## SnAs2S2Te2 (I-4m2), using the SnSb2S2Te2 cell parameters
AM05 results
computed VBM–CBM gap: 0.00 eV

## lanarkite-type lead oxymolybdate, uniaxial strain ε = -2% along [010]
DFT-PBE results
remark: doubtful
m_e*: 1.14 mₑ